Simulation summary

crystal & space group & case & method & remark & result \\
\hline
tetragonal tantalum (Ta) & P42/mnm, #136 & interstitial H (H_i) diffusion, near-isotropic, value for the fastest direction, excluding tunneling, 1 bar H2 atmosphere, hypothetical dilute solution without compound formation & RPBE + harmonic transition-state theory on rescaled r2SCAN geometries and vibrations & the same calculation in r2SCAN missed its lab check on activation energies & common logarithm of the permeability coefficient in atoms per metre per second at 800 °C 18.4 \\
cubic purple plague (AuAl2) & Fm-3m, #225 & interstitial Ar (Ar_i) diffusion, via Ar–Al kick-out, Ar partial pressure 1 bar, dilute limit with compound formation ignored & PBEsol + harmonic transition-state theory on rescaled r2SCAN geometries and vibrations & not checked against measurements; one saddle of the network is mostly a move of host atoms, with an assumed prefactor & common logarithm of the permeability coefficient in atoms per metre per second at 100 °C -70.2; common logarithm of the permeability coefficient in atoms per metre per second at 400 °C -31.5; common logarithm of the permeability coefficient in atoms per metre per second at 800 °C -13.4 \\
cubic cobalt disilicide (CoSi2) & Fm-3m, #225 & interstitial H (H_i) diffusion, tunneling neglected, 1 bar H2, assuming a dilute solution and no compound formation & r2SCAN+rVV10 + harmonic transition-state theory on rescaled r2SCAN geometries and vibrations & not checked against measurements & common logarithm of the permeability coefficient in atoms per metre per second at 100 °C 4.6; common logarithm of the permeability coefficient in atoms per metre per second at 400 °C 11.1; common logarithm of the permeability coefficient in atoms per metre per second at 800 °C 14.1 \\
cubic RuTi & Pm-3m, #221 & interstitial N (N_i) diffusion, exposed to N2 at 1 bar, extrapolated from infinite dilution, ignoring compound formation & r2SCAN+rVV10 + harmonic transition-state theory on rescaled r2SCAN geometries and vibrations & not checked against measurements; beyond the dilute limit, so only a formal value & common logarithm of the permeability coefficient in atoms per metre per second at 100 °C -5.4 \\
hexagonal niobium disilicide (NbSi2) & P6222, #180 & interstitial O (O_i) diffusion, along the fastest axis, which lies in the (001) plane, O2 pressure of 1 bar, dilute-solution approximation, ignoring compound phases & r2SCAN + harmonic transition-state theory & not checked against measurements; reaching this path from the most stable site may cost more; beyond the dilute limit, so only a formal value & common logarithm of the permeability coefficient in atoms per metre per second at 100 °C 14.9; common logarithm of the permeability coefficient in atoms per metre per second at 400 °C 15.9 \\
cubic trimolybdenum silicide (Mo3Si) & Pm-3n, #223 & interstitial Br (Br_i) diffusion, exposed to Br2 at 1 bar, extrapolated from infinite dilution, ignoring compound formation & r2SCAN+rVV10 + harmonic transition-state theory on rescaled r2SCAN geometries and vibrations & not checked against measurements; the small cell strains the interstitial, raising its energy; the small cell strains the saddle, raising its energy & common logarithm of the permeability coefficient in atoms per metre per second at 100 °C -119.9; common logarithm of the permeability coefficient in atoms per metre per second at 400 °C -58.9; common logarithm of the permeability coefficient in atoms per metre per second at 800 °C -30.6 \\
Ni3Al & Pm-3m & P migration by the interstitial mechanism, on the way P takes a site of Ni and pushes that atom out, under 1 bar of P2, as if the solution stayed dilute and no compound formed & RPBE + harmonic transition-state theory on rescaled r2SCAN geometries and vibrations & not checked against measurements; run without spin, though r2SCAN would give the crystal moments; beyond the dilute limit, so only a formal value & common logarithm of the permeability coefficient in atoms per metre per second at 100 °C 1.3 \\
cubic tungsten mononitride (WN) & Pm-3m, #221 & interstitial S (S_i) diffusion, resting configuration: S substitutes for N and expels it, in 1 bar H2S + 1 bar H2, ideal dilute solution without compound formation & RPBE + harmonic transition-state theory on rescaled r2SCAN geometries and vibrations & not checked against measurements; the lowest interstitial has a host atom off its site, which may take a high barrier to reach; in the undisturbed crystal it would dissolve less, bind to vacancies more strongly and perhaps move faster; one saddle of the network is mostly a move of host atoms, with an assumed prefactor; a lower path may have been missed & common logarithm of the permeability coefficient in atoms per metre per second at 100 °C -82.6; common logarithm of the permeability coefficient in atoms per metre per second at 400 °C -37.0; common logarithm of the permeability coefficient in atoms per metre per second at 800 °C -15.8 \\
trigonal ditantalum nitride (Ta2N) & P-31m, #162 & interstitial Br (Br_i) diffusion, along the fastest axis, which lies in the (001) plane, Br2 pressure of 1 bar, dilute-solution approximation, ignoring compound phases & RPBE + harmonic transition-state theory on rescaled r2SCAN geometries and vibrations & not checked against measurements; the lowest interstitial has a host atom off its site, which may take a high barrier to reach; in the undisturbed crystal it would dissolve less, bind to vacancies more strongly and perhaps move faster; the small cell strains the interstitial, raising its energy; the small cell strains the saddle, raising its energy; reaching this path from the most stable site may cost more & common logarithm of the permeability coefficient in atoms per metre per second at 100 °C -98.1; common logarithm of the permeability coefficient in atoms per metre per second at 400 °C -47.1; common logarithm of the permeability coefficient in atoms per metre per second at 800 °C -23.4 \\
hexagonal molybdenum phosphide (MoP) & P-6m2, #187 & interstitial B (B_i) diffusion, along the [001] axis of most rapid transport, exposed to B2H6 and H2 at 1 bar each, treated as a dilute solid solution with no compound precipitation & r2SCAN+rVV10 + harmonic transition-state theory on rescaled r2SCAN geometries and vibrations & not checked against measurements & common logarithm of the permeability coefficient in atoms per metre per second at 100 °C -14.5; common logarithm of the permeability coefficient in atoms per metre per second at 400 °C 4.3; common logarithm of the permeability coefficient in atoms per metre per second at 800 °C 13.1 \\
hexagonal vanadium aluminum carbide (V2AlC) & P63/mmc, #194 & interstitial Cl (Cl_i) diffusion, along the fastest axis, which lies in the (001) plane, Cl2 pressure of 1 bar, dilute-solution approximation, ignoring compound phases & PBEsol + harmonic transition-state theory on rescaled r2SCAN geometries and vibrations & not checked against measurements; one saddle of the network is mostly a move of host atoms, with an assumed prefactor & common logarithm of the permeability coefficient in atoms per metre per second at 100 °C -45.5; common logarithm of the permeability coefficient in atoms per metre per second at 400 °C -17.5; common logarithm of the permeability coefficient in atoms per metre per second at 800 °C -4.5 \\
tetragonal titanium aluminide (TiAl) & P4/mmm, #123 & interstitial He (He_i) diffusion, [001] direction (fastest transport), He partial pressure 1 bar, extrapolated from infinite dilution, compounds not considered & PBEsol + harmonic transition-state theory on rescaled r2SCAN geometries and vibrations & not checked against measurements; run without spin, though r2SCAN would give the crystal moments & common logarithm of the permeability coefficient in atoms per metre per second at 100 °C -32.2; common logarithm of the permeability coefficient in atoms per metre per second at 400 °C -10.5; common logarithm of the permeability coefficient in atoms per metre per second at 800 °C -0.5 \\